Sn₄SbP₂ in R3̄m, No. 166, (101̄1) facet, 3.5-Å-thick slab; PBEsol; WF: 4.27 eV
YZr₂N₃ in I4/mmm, No. 139, (001) facet, 20.9-Å-thick slab; LDA; WF: 2.77 eV
Mg₂YAu₂ in I4/mmm, No. 139, (100) facet, 8.1-Å-thick slab; HSE06; WF: 3.63 eV
Ti₂PdZn in I4/mmm, No. 139, (100) facet, 3.8-Å-thick slab; mBEEF; WF: 3.84 eV
Ta₂NbW₃ in Cmmm, No. 65, (010) facet, 13.6-Å-thick slab; r2SCAN; WF: 4.76 eV
Ni3Sn2 in R-3m, (10-11) surface, 17.6 Å film; HISS; WF: 4.57 eV
SrGa₅ in P6/mmm, No. 191, (112̄0) facet, 6.8-Å-thick slab; PBEsol; WF: 3.58 eV
La₂CuSi in R3m, No. 160, (112̄0) facet, 6.3-Å-thick slab; PBEsol; WF: 3.13 eV
Hf₃Ti₃GeSi₂ in P6̄2m, No. 189, (101̄0) facet, 18.1-Å-thick slab; vdW-DF2; WF: 4.21 eV
Zr₂Pd₂Au in Cmcm, No. 63, (001) facet, 4.9-Å-thick slab; r²SCAN+D3(BJ)-ATM+SOC; WF: 3.95 eV
YbPb in P4/mmm, No. 123, (110) facet, 10.0-Å-thick slab; r²SCAN+SOC; WF: 3.21 eV
CaAuAs in P-6m2, (11-20) surface, 15.2 Å film; BEEF-vdW; WF: 4.06 eV
YScInAl in F4̄3m, No. 216, (110) facet, 10.0-Å-thick slab; HSE06; WF: 3.47 eV
LaRuSn, (001)-oriented slab, thickness ≈ 10 Å, indices referred to the ordered cell, Y substituted for the outermost La; HSEsol; WF: 3.33 eV
Ti₂CO, (110)-oriented slab, with a thickness of about 8 Å; PBEsol; WF: 3.21 eV
Nb₅W₄Mo in P4/mmm, No. 123, (101) facet, 6.3-Å-thick slab; PBEsol; WF: 3.97 eV
RhZnSb in F4̄3m, No. 216, (110) facet, 8.6-Å-thick slab; MVS; WF: 4.64 eV
W₂Mo₁₃ in P1̄, No. 2, (001) facet, 12.8-Å-thick slab; r2SCAN (remark: doubtful: a label or description may not fit the structure that was computed); WF: 3.82 eV
TiCoSn in Pnma, No. 62, (100) facet, 12.4-Å-thick slab; PBEsol; WF: 4.07 eV
Sc4Au3In in R-3m, (11-20) surface, 12.0 Å film; SOGGA; WF: 3.77 eV
Nb5Mn4Ru in P4/mmm, (110) surface, 8.6 Å film; PBEsol; WF: 4.52 eV
Rh₂Cu₂Zn₃ in R3̄m, No. 166, (0001) facet, 12.0-Å-thick slab; HSE06; WF: 4.58 eV
Nb₂Co₇, (001)-oriented slab, ~12 Å thick, outermost Co replaced by Cu; HSE06 (remark: doubtful); WF: 4.68 eV
BaPt₂Sb₂ in C2/m, No. 12, (110) facet, 14.3-Å-thick slab; r2SCAN; WF: 3.80 eV
NaRhSe₂ in R3̄m, No. 166, (112̄0) facet, 3.8-Å-thick slab; PBEsol (remark: doubtful); WF: 4.19 eV
ScHf2NiCu2Al3 in Amm2, (010) surface, 5.6 Å film; r2SCAN; WF: 3.47 eV
YRh₂Ga₂ in P4/nmm, No. 129, (100) facet, 6.3-Å-thick slab; HSE06; WF: 4.19 eV
MgSc₂Pd₃ in P4/mmm, No. 123, (101) facet, 9.3-Å-thick slab; HSE06; WF: 3.43 eV
HfZrS₂Te₂, neutral Te monovacancy in a sheet, periodic cell with 36 atoms; PBEsol (remark: doubtful); WF: 4.92 eV
YNiZn₃ in P2₁/m, No. 11, (001) facet, 13.0-Å-thick slab; PBEsol; WF: 3.46 eV
VRh in P2/m, No. 10, (001) facet, 13.0-Å-thick slab; r2SCAN; WF: 4.78 eV
Ti₈In in I4/mmm, No. 139, (100) facet, 8.9-Å-thick slab; r²SCAN+D3(BJ)-ATM; WF: 3.25 eV